DFT results

At the DFT-r2SCAN level, an O atom (bonded to 2 Ga and 1 Zn; 3.82 Å from the defect) (the lower in coupling of 2 such) at interstitial H (charge +1; as a hydroxyl; nearest metals Zn at 2.3 Å, Zn at 2.5 Å, Zn at 2.5 Å, In at 2.6 Å and Ga at 2.7 Å) in amorphous InGaZnO_x (In/Ga/Zn molar ratio 1/1/4) (remark: such values missed their lab check; a learned potential made the glass) shows a ¹⁷O NMR quadrupolar coupling parameter C_Q of 3.73 MHz and an electric-field-gradient (EFG) asymmetry η of 0.88.